Computed values

According to r2SCAN meta-GGA, Cs2Ge4O7 (space group P-3m1) has a shortest Ge–O bond length of 1.73 Å and a shortest Cs–O bond length of 3.07 Å.
At the r2SCAN+rVV10 level, Sr3NAt3 (space group C2/m) shows a shortest Sr–N bond length of 2.29 Å and a shortest Sr–At bond length of 3.43 Å.
According to r2SCAN meta-GGA, CaLa₃S₄ (space group Cmmm) has a shortest Ca–S bond length of 2.86 Å and a shortest La–S bond length of 2.92 Å.
According to r2SCAN meta-GGA, FeCoSi₂ (space group Cm) has a shortest Co–Si bond length of 2.31 Å and a shortest Fe–Si bond length of 2.32 Å.
According to r2SCAN+rVV10, Cs₃Sc₃ZrS₈ (space group R3̄m) has a shortest Sc–S bond length of 2.59 Å, a shortest Zr–S bond length of 2.59 Å and a shortest Cs–S bond length of 3.42 Å.
According to r2SCAN meta-GGA, NiRu₄Ga₅ (space group P4/mmm) has a shortest Ni–Ga bond length of 2.54 Å and a shortest Ru–Ga bond length of 2.55 Å.
According to r2SCAN meta-GGA, Sc2FeAl8 (space group P4/mmm) has a shortest Fe–Al bond length of 2.44 Å, a nearest-neighbour spacing d(Al–Al) of 2.62 Å and a shortest Sc–Al bond length of 2.89 Å.
At the r2SCAN meta-GGA level, Sr₂B₂O₅ (space group Immm) shows a shortest B–O bond length of 1.37 Å and a shortest Sr–O bond length of 2.50 Å.
According to r2SCAN+rVV10, C₁₅H₁₄N₂OSe (space group P1̄) has a shortest C–H bond length of 1.08 Å, a nearest-neighbour spacing d(C–C) of 1.35 Å, a shortest C–N bond length of 1.36 Å, a shortest C–O bond length of 1.36 Å and a shortest C–Se bond length of 1.83 Å.
At the r2SCAN meta-GGA level, CoNi₅Pt₆ (space group Cmmm) shows a shortest Co–Pt bond length of 2.62 Å and a shortest Ni–Pt bond length of 2.62 Å.
At the r2SCAN+rVV10 level, CsLiHg₂Br₆ (space group R3̄) shows a shortest Li–Br bond length of 2.74 Å, a shortest Hg–Br bond length of 2.81 Å and a shortest Cs–Br bond length of 3.60 Å.
According to r2SCAN+rVV10, Cs₂YGaI₆ (space group Fm3̄m) has a shortest Y–I bond length of 3.00 Å, a shortest Ga–I bond length of 3.11 Å and a shortest Cs–I bond length of 4.32 Å.
According to r2SCAN meta-GGA, SrPd2AlSn (space group P4/nmm) has a shortest Pd–Al bond length of 2.55 Å, a shortest Pd–Sn bond length of 2.67 Å and a shortest Sr–Sn bond length of 3.43 Å.
According to r2SCAN+U, BaCo(PO₄)F (space group P2₁2₁2₁) has a shortest P–O bond length of 1.53 Å, a shortest Co–O bond length of 2.00 Å, a shortest Co–F bond length of 2.02 Å and a shortest Ba–F bond length of 2.64 Å.
According to r2SCAN meta-GGA, Sc3ZrGa12 (space group P4/mmm) has a nearest-neighbour spacing d(Ga–Ga) of 2.86 Å, a shortest Sc–Ga bond length of 2.86 Å and a shortest Zr–Ga bond length of 2.88 Å.
At the r2SCAN meta-GGA level, Zr₂Pt₂AlBi (space group I4̄2d) shows a shortest Zr–Pt bond length of 2.65 Å, a shortest Pt–Al bond length of 2.68 Å and a shortest Pt–Bi bond length of 2.83 Å.
At the r2SCAN meta-GGA level, BaAg₆Se₄ (space group P6̄m2) shows a shortest Ag–Se bond length of 2.73 Å and a shortest Ba–Se bond length of 3.29 Å.
According to r2SCAN+rVV10, C₇H₁₃Cl₂Mo₂NO₆ (space group P1̄) has a shortest Mo–Cl bond length of 2.42 Å.
According to r2SCAN meta-GGA, ordered Cd₀.₅Zn₀.₅O (space group Pc) has a shortest Zn–O bond length of 1.99 Å and a shortest Cd–O bond length of 2.22 Å.
According to r2SCAN meta-GGA, Cs₂NaPu₃O₁₂ (space group R3̄m) has a shortest Pu–O bond length of 1.80 Å, a shortest Na–O bond length of 2.33 Å and a shortest Cs–O bond length of 3.35 Å.
According to r2SCAN+rVV10, Sr2In2Bi3 (space group C2/m) has a shortest In–Bi bond length of 2.93 Å and a shortest Sr–Bi bond length of 3.40 Å.
According to r2SCAN meta-GGA, PdPtAl₂ (space group P2₁) has a shortest Pd–Al bond length of 2.57 Å and a shortest Pt–Al bond length of 2.57 Å.
According to r2SCAN+rVV10, CaUI6 (space group C2/c) has a shortest U–I bond length of 3.01 Å and a shortest Ca–I bond length of 3.11 Å.
At the r2SCAN meta-GGA level, BiCuSnS₄ (space group Imma) shows a shortest Cu–S bond length of 2.30 Å, a shortest Sn–S bond length of 2.58 Å and a shortest Bi–S bond length of 2.78 Å.
According to r2SCAN meta-GGA, CoRh (space group Pmma) has a shortest Co–Rh bond length of 2.55 Å.
According to r2SCAN meta-GGA, SrCa4Sn15 (space group P4/mmm) has a shortest Ca–Sn bond length of 3.34 Å, a nearest-neighbour spacing d(Sn–Sn) of 3.35 Å and a shortest Sr–Sn bond length of 3.37 Å.
According to r2SCAN meta-GGA, Li₄CrHf₃S₈ (space group R3̄m) has a shortest Cr–S bond length of 2.55 Å, a shortest Hf–S bond length of 2.56 Å and a shortest Li–S bond length of 2.60 Å.
According to r2SCAN+rVV10, ScIBr (space group P2₁/m) has a shortest Sc–Br bond length of 2.76 Å and a shortest Sc–I bond length of 2.91 Å.
At the r2SCAN meta-GGA level, Li₃LaSm₂Se₆ (space group C2/m) shows a shortest Li–Se bond length of 2.81 Å, a shortest Sm–Se bond length of 2.92 Å and a shortest La–Se bond length of 2.99 Å.
At the r2SCAN+rVV10 level, Ba₂La₄As₃N₂ (space group I4/mmm) shows a shortest La–N bond length of 2.48 Å, a shortest Ba–N bond length of 2.66 Å and a shortest La–As bond length of 3.20 Å.
According to r2SCAN meta-GGA, MgCo₂Sn₂ (space group Pmmn) has a shortest Co–Sn bond length of 2.56 Å and a shortest Mg–Co bond length of 2.64 Å.
According to r2SCAN meta-GGA, La₆CoRu (space group R3̄) has a shortest La–Co bond length of 2.78 Å and a shortest La–Ru bond length of 2.83 Å.